Calculated properties

RPBE//rev-vdW-DF2 predicts that the reaction Mo(CH2CHCH2)Cp(CO)2* → MoCp(CO)2* + CH2CHCH2* on Mo(110) (remark: this method puts whole depositions too far uphill) has a reaction energy for separately adsorbed reactants and products of -1.49 eV.
PBEsol ΔSCF on r²SCAN+rVV10 geometries predicts that a surface O atom (bonded to 4 Zn; 1.0 Å below the surface's top heavy atom; one of 8 alike) of clean (10-10) surface of wurtzite ZnO has an EB(O 1s) (E_vac = 0, calibrated to one experimental line) of 535.99 eV and an O 1s core-level shift with respect to the substrate line of 0.38 eV.
HSE06 gives Ni on Ge's site in diamond-cubic Ge (space group Fd-3m) a shortest Ni–Ge separation, defect charge 0 of 2.26 Å, a displacement of Ni from the lattice site in charge state 0 of 0.18 Å, a shortest Ni–Ge separation, defect charge -1 of 2.29 Å, a displacement of Ni from the lattice site in charge state -1 of 0.12 Å, a shortest Ni–Ge separation, defect charge -2 of 2.24 Å and a displacement of Ni from the lattice site in charge state -2 of 0.04 Å.
ωB97M-V//ωB97X-D3(BJ) predicts that gaseous B(NH2)3 (name: triaminoborane) (remark: not checked against measurements) has an adiabatic ionisation energy of 8.98 eV.
r²SCAN + T-matrix and Boltzmann transport predicts that the O vacancy in monoclinic HfO2 (threefold O site, charge +2, no free-carrier scattering, 1e20 defects/cm³, averaged over directions) (remark: this method missed its lab check on dopants that give free carriers; the defect's scattering is probably a little low; the host's anharmonic force constants fit less well than usual; a lower structure may have been missed; this charge state may not be the stable one) has a lattice thermal conductivity κL at 300 K for a boundary mean free path of 20 nm of 4.65 W/mK, a lattice thermal conductivity κL at 300 K for a boundary mean free path of 100 nm of 6.93 W/mK and a lattice thermal conductivity κL at 300 K for a boundary mean free path of 1000 nm of 9.52 W/mK.
r2SCAN predicts that an In atom (with a share of the trapped electrons; neighbours O at 2.09, 2.18, 2.19 and 2.19 Å; nearest metal In at 2.86 Å; 2.59 Å from the defect) at interstitial H (charge -1; as a hydroxyl; nearest metals In at 2.6 Å, Zn at 2.6 Å, Ga at 3.0 Å, Ga at 3.0 Å and Ga at 3.1 Å) in a-InGaZnO4 (low density, 5.24 g/cc) (remark: such values missed their lab check, which had only other elements; a learned potential made the glass; metals trap two of the electrons, and in HSE06 such forms are almost never as stable as charge +1) has a ¹¹⁵In NQCC (C_Q) of 123 MHz and an EFG tensor asymmetry of 0.15.
r2SCAN predicts that substitutional Bi on the Al site in alpha-Al₂O₃ (space group R3̄c, rhombohedral) (net charge 0 e) has a q_Bader(O) averaged over 3 atoms 2.1 Å from the defect center of -1.57 e, a q_Bader(O) averaged over 3 atoms 2.3 Å from the defect center of -1.60 e, a q_Bader(Al) averaged over 4 atoms 3.0 Å from the defect center of 2.51 e, a q_Bader(O) averaged over 5 atoms 3.1 Å from the defect center of -1.67 e and a q_Bader(O) averaged over 3 atoms 4.2 Å from the defect center of -1.66 e.
r2SCAN predicts that F on O's site next to interstitial H in anatase TiO2 (space group I41/amd) (charge +2) has a net atomic charge from Bader analysis for one O atom 3.0 Å from the center of the defect of -1.16 e, a q_Bader(O) averaged over 2 atoms 3.6 Å from the defect center of -1.17 e, a net atomic charge from Bader analysis for one Ti atom 3.7 Å from the center of the defect of 2.33 e, a net atomic charge from Bader analysis for one Ti atom 4.0 Å from the center of the defect of 2.33 e, a q_Bader(O) averaged over 3 atoms 4.1 Å from the defect center of -1.15 e and a q_Bader(O) averaged over 2 atoms 4.4 Å from the defect center of -1.15 e.
scalar-relativistic ωB97M-V gives an isolated pair of neutral Fe and Co atoms (lowest electronic state found, spin-unrestricted) (remark: unlike r2SCAN's) an excess of α over β electrons at an interatomic distance of 0.5 Å of 1 and an excess of α over β electrons at an interatomic distance of 1.4 Å of 3.
PBEsol gives fluorine diffusing interstitially in Nb (path: the lowest for long-range travel) (remark: an unconfirmed saddle) a migration barrier of 0.50 eV.
r²SCAN+rVV10 on rev-vdW-DF2 geometries predicts that an ordered monolayer of the phosphonic acid C11H25O4P (R-PO(OH)2 → RPO3H* + H*, R = 11-hydroxyundecyl, H* on a surface anion) on bare (001) surface of the monoclinic polymorph of WO3 (3.69 molecules per nm², 2 per cell) (remark: this kind of calculation missed its lab check; such changes were mostly too negative; protons moved, so the layer isn't quite the equation's product) has a WF shift vs. uncoated substrate (flat-band vacuum-level step) of -1.80 eV.
rev-vdW-DF2//r²SCAN+rVV10 gives the reaction HfCp(OMe)3 → C8H13HfO3* + H* (by C-H scission; HfCp(OMe)3 = (cyclopentadienyl)trimethoxohafnium) at a full inhibitor layer of (dimethylamino)trimethylsilane (bound by SiMe3(NMe2) → SiC5H14N* + ½ H2; 1.9 per nm²) on bare Ru(0001) (1.57 nm² cell) (remark: not checked against measurements; the inhibitors move aside, over an unknown barrier) a ΔE‡ relative to the separated reactants of 0.79 eV, an energy barrier with respect to the adsorbed state of 1.00 eV, a ΔETS, inhibited minus uninhibited surface, each at its best site of 2.63 eV and a ΔEr for forming the adsorbed products from the non-interacting reactants of -0.04 eV.